When CdLiRbSe2 in I-4m2 is calculated with vdW-DF3-opt2, the average electron effective mass is 0.17 m₀.

When In4SiS4 in Cc (+1% uniaxial strain along [010]) is calculated with DFT (PBEsol), the harmonic average of the effective mass of holes over crystal directions is 0.277 m₀, the E_strain is 0.178 meV/atom and the stress along the uniaxial loading direction (positive for tension) is 0.257 GPa.

When In2Te5(II) in C2/c is calculated with rev-vdW-DF2 (remark: doubtful: it includes the strain energy of another functional's geometry), the ΔE_f is -0.19 eV/atom. When In2Te5 (phase not stated) is measured, the formation enthalpy is -175.3 kJ/mol, or -0.2596 eV/atom (298.15 K).

We ran HSE06+D3(BJ) on C6H4FNO in P21 and found that its calculated energy band gap is 1.88 eV.

We ran rev-vdW-DF2 on Nb2PdS6 in C2/m (+1% uniaxial strain along [010]) and found that its average DOS within approximately ±0.2 eV of the Fermi level is 0.158 states/eV per atom.

We ran DFT (LDA) on IrLiF6 in R-3m (remark: doubtful: it includes the strain energy of another functional's geometry) and found that its ΔE_f is -1.90 eV/atom.

When Cu3BaO4 in Cmmm (+2.25% uniaxial strain along [001], other dimensions held) is calculated with DFT (PBEsol) (remark: doubtful), the total magnetic moment per atom is 0.05 μ_B/atom.

When Zr2Au4Ag3 in C2/m is calculated with hybrid DFT (HSE06), the average volume per atom is 18.2 A^3/atom.

When ordered Ba0.8Ca0.2O in I4/m is calculated with hybrid DFT (HSE06), the crystal density is 5.651 g/cc, the average distance from each atom to its closest neighbor is 2.566 Å, the length of lattice vector a is 8.521 Å, the lattice constant c is 5.419 Å and the average of the 6 shortest interatomic distances from the Ca site is 2.548 Å.

We ran DFT (r2SCAN) on AgNi2S4 in P2/m (-1.6% biaxial strain in the (001) plane) and found that its average volume per atom is 16.8 A^3/atom.

When Cd2Zn3Te5 in I-4m2 is calculated with PET-OMat-S (machine-learned potential), the K_0 is 39 GPa.

When Ga3Rh4Ge in R3 is calculated with MACE-MPA-0 (machine-learned potential), the ΔE_f is -0.65 eV/atom.

When ordered ZnSe0.5Te0.5 in R3m (R3m order with 25% unlike pairs) is calculated with DFT (r2SCAN), the average volume per atom is 25.6 A^3/atom.

We ran DFT (r2SCAN) on Sn3Pd in Pmmn (+1% biaxial strain in the (001) plane) (remark: doubtful: the k-mesh, or the interpolation on it, may be too coarse) and found that its average DOS within approximately ±0.2 eV of the Fermi level is 0.440 states/eV per atom.

We ran DFT (PBEsol) on Ba3BiO in Pm-3m (+1% biaxial strain in the (111) plane) and found that its average DOS within approximately ±0.2 eV of the Fermi level is 0.522 states/eV per atom, its E_strain is 1.331 meV/atom and its average in-plane stress (tensile positive) is 0.751 GPa.

We ran hybrid DFT (HSE06) on Al2Co3Ta in P4/mmm (remark: doubtful: it includes the strain energy of another functional's geometry) and found that its ΔE_f is -0.26 eV/atom.